First-principles data

1. MgAuO2 (P-1): DFT (r2SCAN) distance to the next valence band 0.77 eV
2. Ti₃Pd₂Zn (No. 99): DFT (r2SCAN) magnetisation 0.13 T, spin polarisation at Fermi level 9 %
3. PbCl2-type ThS₂ (No. 62): DFT (r2SCAN) bulk over shear modulus 2.59, longitudinal sound speed 4.48 km/s, transverse sound speed 2.26 km/s, mean sound speed 2.54 km/s, Debye temperature 267 K, minimum lattice thermal conductivity 0.63 W/(m K); vs experiment: Debye temperature 380 K (PbCl2 type, calorimetric, derived from heat capacity at 51 to 298 K)
4. Ca₅PdAg₂ (No. 55): DFT (r2SCAN) formation energy -0.34 eV/atom